Calculated properties

Task: estimate the r2SCAN+rVV10 result for ZrO2:Sn (Pca2₁, Sn on 6.25% of cation sites) ((001) film at -2% biaxial strain, one quasi-random Zr30Sn2O64 cell, uniform polarization reversal through the tetragonal structure).
Answer: transition-state volume per cation 33.03 Å³ and calculated VBM–CBM gap (at the transition state) 4.4 eV

Task: estimate the LAK on r2SCAN geometries result for an O atom (bonded to 4 In; 3.52 Å from the defect) at an O vacancy (charge 0; the missing O was bonded to 4 In; nearest metals In at 1.8 Å, In at 1.9 Å, In at 2.2 Å, In at 2.9 Å and In at 3.5 Å) in amorphous form of In2O3 (remark: such values missed their lab check; a learned potential made the glass; it may ionize in a larger cell).
Answer: ¹⁷O quadrupole coupling constant (C_Q) 2.48 MHz

Q: What does PBEsol on HSE06 geometries give for zinc-site iridium in wurtzite zinc oxide in P63mc (charge +1, spin 1, about Cs symmetry, nucleus: O with 3 Zn at 1.96 to 1.99 Å and 1 Ir at 2.14 Å, 2.14 Å from the atom with the most spin)?
A: The ¹⁷O Fermi contact term is -50.7 MHz, the anisotropic ¹⁷O hyperfine coupling constant b (A∥ = a + 2b) is -8.23 MHz, the nuclear quadrupole coupling constant of ¹⁷O is 2.45 MHz and the ∫(ρ↑ − ρ↓) dV over the atom's Voronoi cell is 0.204 electrons.

Q: What does ωB97M-V/C-PCM//B3LYP-D4 give for Ge–Se oxidation by H2O2(aq) in GeSe modeled as the GeH2(OH)-SeGeH3 cluster (3 further explicit waters, etchant at 1 mol/L, multistep oxidation) (remark: this method missed its lab check)?
A: The Gibbs energy change ΔG for forming the prereaction complex from the separated reactants at 25 °C is 27.2 kJ/mol, the Gibbs energy of the first intermediate relative to the separated reactants (with the bond whole after the oxidant has split, 25 °C) is -53.6 kJ/mol, the G_rel of the 2nd TS (2 H transfers, T = 25 °C, zero at isolated reactants) is -36.7 kJ/mol, the Gibbs energy of the second intermediate relative to the separated reactants (with the bond whole after the oxidant has split, 25 °C) is -68.4 kJ/mol, the Gibbs energy of the third transition state relative to the separated reactants (Ge-O forms, Ge-Se breaks and H transfer, 25 °C) is -61.4 kJ/mol and the ΔG(separated reactants → product complex) at 25 °C is -166.6 kJ/mol.

Q: What does a mean-field microkinetic model on r2SCAN+rVV10//rev-vdW-DF2 (worse than guessing on published processes) give for thermal atomic layer deposition of Ru on Ru(10-11) using RuCp2 and O3 (doses: 10 Pa for 2 s then 100 Pa for 10 s, with 5 s purges) (remark: this model missed its lab check; the model has no sink for the precursor's carbon, so any that stays limits growth; saturation is unsure, as dense layers rebuild the surface; no growth of Ru, with solid RuO2 favoured; that may be false, as this functional puts deposition too far uphill)?
A: The net Ru GPC at 100 °C is 0.00 atoms/nm² and the net Ru GPC at 200 °C is 0.00 atoms/nm².

Task: estimate the PBEsol on HSE06 geometries result for a Si dangling bond (backed by two N and one O) with added Cl (charge 0; 4.2 Å into the amorphous Si4O5N2 from the interface; nearest its centre are Cl at 1.0 Å, Si at 1.0 Å and O at 2.1 Å) in a stack of Si4O5N2 on (001) silicon (remark: atoms' shifts narrowly missed their lab check; one small model of the interface).
Answer: Si 2p ΔBE due to the defect (initial state, single atom, r = 2.9 Å from the defect centre) -0.01 eV, O 1s ΔBE due to the defect (initial state, single atom, r = 2.9 Å from the defect centre) -0.27 eV, O 1s ΔBE due to the defect (initial state, single atom, r = 3.3 Å from the defect centre) -0.04 eV, Si 2p ΔBE due to the defect (initial state, single atom, r = 3.4 Å from the defect centre) 0.05 eV, O 1s ΔBE due to the defect (initial state, single atom, r = 3.5 Å from the defect centre) 0.03 eV and Si 2p ΔBE due to the defect (initial state, single atom, r = 3.5 Å from the defect centre) 0.04 eV

Q: What does HSE06 on r2SCAN geometries give for a Zn atom (bonded to 4 O; 2.44 Å from the defect) at interstitial H (charge +1; as a hydroxyl; nearest metals Zn at 2.4 Å, Ga at 2.5 Å, In at 2.7 Å, In at 2.7 Å and In at 3.0 Å) in amorphous mixed oxide of indium, gallium and zinc in the atomic proportions 5:1:6 (remark: such values missed their lab check; a learned potential made the glass; includes a lasting rearrangement of the glass)?
A: The ⁶⁷Zn quadrupolar coupling constant C_Q is 14.8 MHz.

Q: What does r2SCAN meta-GGA give for aluminum-site lanthanum adjacent to a native oxygen interstitial in alpha-alumina in R-3c (charge -2) (remark: such values missed their lab check)?
A: The initial-state ΔBE(O 1s) vs. defect-free crystal (single atom at r = 1.2 Å from defect center) is -0.73 eV, the initial-state O 1s core-level binding-energy shift relative to the perfect crystal (single atom 1.6 Å from the defect center, lower value of the 2 inequivalent sites at that distance) is -2.19 eV, the initial-state ΔEB(O 1s) w.r.t. perfect crystal (one atom at r = 1.6 Å from defect center, higher-valued of 2 site types at this r) is -2.04 eV, the initial-state ΔBE(O 1s) vs. defect-free crystal (single atom at r = 2.7 Å from defect center) is -1.02 eV, the initial-state ΔBE(O 1s) vs. defect-free crystal (single atom at r = 3.1 Å from defect center) is -1.07 eV and the initial-state ΔBE(O 1s) vs. defect-free crystal (single atom at r = 3.5 Å from defect center) is -1.62 eV.